Calculated properties

Within r2SCAN+rVV10, a self-supporting (112)-cut sheet of tetragonal anatase (I41/amd) TiO2 made up of 4 layers of cations (bare surfaces) (remark: not checked against measurements; these methods wrongly put other TiO2 phases below rutile) is found to have a relative energy with respect to the bulk rutile phase (P42/mnm) of 526.4 meV per cation and a total energy of the uncleaved crystal relative to that of bulk rutile (space group P42/mnm) of -4.3 meV per cation.